Calculations on an arsenic atom occupying a selenium lattice site (next to 1 Cd and 3 Zn) in Cd3Zn2S2Se3 [No. 8] (1 in 9) with r2SCAN+D3(BJ) yield a substitution energy of 2.18 eV. With AM05, we obtain for a scandium atom occupying a strontium lattice site in Ba5Sr2Ca5 [No. 12] (1 in 6) (remark: doubtful: it includes the strain energy of another functional's geometry) a substitution energy of 1.02 eV. Calculations on a germanium atom occupying an indium lattice site in La3Ir8In [No. 160] (1 in 4) with SevenNet-0 (machine-learned potential) yield a substitution energy of 0.33 eV. Calculations on Ca substituting for Y (17-fold site) in Y3Ag3Ga8 [C2/m] (1 in 6) with r²SCAN yield a substitution energy of 0.29 eV. Calculations on a lutetium atom occupying a scandium lattice site (15-fold site) in Sc5Si3 [No. 193] (1 in 30) with PET-OMAD-S (machine-learned potential) yield a substitution energy of 0.21 eV. Calculations on an aluminum atom occupying a zinc lattice site in Ti2RuZn [No. 123] (1 in 8) with r²SCAN yield a substitution energy of -0.29 eV. Calculations on a silver atom occupying a mercury lattice site (next to 1 Cl and 1 P) in Hg2PCl2 [No. 12] (1 in 12) with PBEsol yield a substitution energy of 0.95 eV. Calculations on a copper atom occupying a silver lattice site in Y5Rh2Ag [No. 69] (1 in 4) with LDA (remark: doubtful: it includes the strain energy of another functional's geometry) yield a substitution energy of 0.66 eV. With LDA, we obtain for a tin atom occupying an indium lattice site in Mg6In2N [No. 123] (1 in 8) (remark: doubtful: it includes the strain energy of another functional's geometry) a substitution energy of -0.29 eV. Calculations on an arsenic atom occupying a germanium lattice site (next to 1 Ge, 1 Si and 2 Sn) in Sn3Ge3Si4 [No. 8] (1 in 9) with MS-B86bl (remark: doubtful: it includes the strain energy of another functional's geometry) yield a substitution energy of 0.52 eV. Calculations on Ga substituting for Ru in RuB2 [Pmmn] (1 in 8) with r2SCAN+SOC yield a substitution energy of 3.48 eV. Calculations on a copper atom occupying a cobalt lattice site in VCo2Pt [No. 123] (1 in 16) with PBEsol yield a substitution energy of 0.55 eV. With SG4, we obtain for a gallium atom occupying a zinc lattice site (4-fold site) in Ba2MgZn3Si4 [No. 115] (1 in 12) (remark: doubtful: it includes the strain energy of another functional's geometry) a substitution energy of -0.26 eV. With PBEsol, we obtain for a bismuth atom occupying a tellurium lattice site (site 3 of 6) in Cd4Zn3SeTe6 [No. 160] (1 in 18) a substitution energy of 1.81 eV. With HSE06, we obtain for a fluorine atom occupying an oxygen lattice site in PuO2 [No. 225] (1 in 16) (remark: doubtful: it includes the strain energy of another functional's geometry) a substitution energy of -4.76 eV. With HSE06, we obtain for a sodium atom occupying a strontium lattice site in Sr2PtNiO6 [No. 148] (1 in 6) (remark: doubtful: it includes the strain energy of another functional's geometry) a substitution energy of 5.06 eV.